Calculated properties

[GGA-PBEsol] beta-MoGe2 (I4/mmm), at 3 GPa: density of states within about 0.2 eV of the Fermi level = 0.222 states/eV per atom, mean Fermi velocity = 4.039 10⁵ m/s
[GGA-PBEsol] Al6Cu2Ru (Cmcm): volume = 16.1 Å³/atom
[rev-vdW-DF2] Sn3ZrSe8 (P-3m1): formation energy = -0.57 eV/atom
[LAK] Janus SnSSe (remark: doubtful: it includes the strain energy of another functional's geometry): formation energy = -0.39 eV/atom